- F transfer from adsorbed SiF3N(CH3)2 to the Ni/Si-terminated NiSi(010) surface (unit cell with b < a < c) to give SiF2N(CH3)2* and F*: RPBE//rev-vdW-DF2 energy of the transition state relative to the gas-phase reactant 1.23 eV
- SiH3N(CH3)2* → SiH2N(CH3)2* + H* step on Si-terminated Mo3Si(110) at a N(CH3)2 precoverage of 3.7 nm⁻², 1.35 nm² cell: r2SCAN+rVV10//rev-vdW-DF2 (remark: the same calculation in rev-vdW-DF2 missed its lab check on clean surfaces' barriers; the layer rearranges into a higher form than its reference, and a lower one may exist; the search may have missed a lower arrangement of the layer; any barrier to entering the layer is left out) energy of the transition state relative to the gas-phase reactant -1.31 eV
- elementary step MoO2F2* → MoO2F* + F* on NH-covered Mo(110) with 10.7 preadsorbed NH per nm², 1.12 nm² cell: r2SCAN+rVV10//rev-vdW-DF2 (remark: the same calculation in rev-vdW-DF2 missed its lab check on clean surfaces' barriers; the barrier may be too high, as the path starts above the reactants' lowest state; the layer rearranges into a higher form than its reference, and a lower one may exist) energy of the transition state relative to the gas-phase reactant -2.22 eV, energy of the transition state less that on the clean surface, both relative to the gas 1.89 eV
- the reaction SiH(CH3)3* → Si(CH3)3* + H* on Ir(111) precovered with 7.8 CH3 per nm², 1.03 nm² cell: RPBE//rev-vdW-DF2 (remark: the barrier may be too high, as the path starts above the reactants' lowest state; the layer rearranges into a higher form than its reference, and a lower one may exist) energy of the transition state relative to the gas-phase reactant 3.15 eV
- surface reaction CH3CH2OH* → CH3CH2O* + H* over Ru(0001) in the presence of 2.5 adsorbed acac groups per nm², 1.59 nm² cell, acac: acetylacetonate: rev-vdW-DF2 (remark: this method missed its lab check on clean surfaces' barriers; the barrier may be too high, as the path starts above the reactants' lowest state; any barrier to entering the layer is left out) energy of the transition state relative to the gas-phase reactant 0.05 eV
- reaction Rh(EtCp)(CO)2* → Rh(cyclo[C(CHCH3)CHCHCHCH])(CO)2* + H* on Rh(111) precovered with 10.2 O per nm², 1.57 nm² cell: RPBE//rev-vdW-DF2 (remark: the barrier may be far too high, as the path may not begin at the reactant's lowest pose) energy of the transition state relative to the gas-phase reactant 1.95 eV, energy of the transition state less that on the clean surface, both relative to the gas 2.47 eV
- SiH3Cl* ⟶ SiH2Cl* + H* on a 15.2 nm⁻² F-precovered, Si-terminated RhSi(011) surface (MnP type, b < a < c), 1.58 nm² cell: optB88-vdW//rev-vdW-DF2 (remark: the same calculation in rev-vdW-DF2 missed its lab check on clean surfaces' barriers; the layer has a lower arrangement that the search missed; the surface itself rearranges; counts from the reactant's rearranged layer; the top may be too high, as its layer is in a higher form than the reactant's; may include a further rebuilding of the surface; the layer is metastable; a lower path, on which other bonds change too, may exist; only an estimate, as no saddle converged; a reactant or product has no intact minimum) energy of the transition state relative to the gas-phase reactant 1.74 eV
- decomposition of WOCl4* to WCl4* + O* over silicon-terminated tetragonal WSi2(112) with preadsorbed tungsten (18.5 atoms/nm²), 1.24 nm² cell: RPBE//rev-vdW-DF2 (remark: the barrier may be far too high, as the path may not begin at the reactant's lowest pose; the saddle has no imaginary mode on a rigid slab; the layer is metastable; further bonds break past the saddle) energy of the transition state relative to the gas-phase reactant -4.85 eV
- surface reaction SiH4* → SiH3* + H* over Si-terminated CoSi2(111) with a preadsorbed cyclopentadienyl density of 4.0 per nm², 1.49 nm² cell: RPBE//rev-vdW-DF2 (remark: the layer has a lower arrangement that the search missed; the barrier may be too high, as the path starts above the reactants' lowest state; the saddle has no imaginary mode on a rigid slab; the layer rearranges into a higher form than its reference, and a lower one may exist; DFT didn't follow the whole path) energy of the transition state relative to the gas-phase reactant 1.38 eV